Computed values

a freestanding Hf0.5Zr0.5O2 membrane with (100) faces and 8 cation layers, derived from the tetragonal P42/nmc polymorph (indices based on a 3.6 × 3.6 × 5.2 Å unit cell, layered Hf/Zr ordering, 1 adsorbed H2O per face, 37 Å² surface cell) was studied in r²SCAN+rVV10 (remark: not checked against measurements; it may have no barrier to the lower form; only metastable), where its cation interlayer relaxation Δd_1,2 vs. bulk (counted from the surface inward, top and bottom averaged) equals -19.8 %, its cation interlayer relaxation Δd_2,3 vs. bulk (counted from the surface inward, top and bottom averaged) equals 14.8 %, its cation interlayer relaxation Δd_3,4 vs. bulk (counted from the surface inward, top and bottom averaged) equals -9.0 % and its cation interlayer relaxation Δd_4,5 vs. bulk (counted from the surface inward, top and bottom averaged) equals 8.6 %.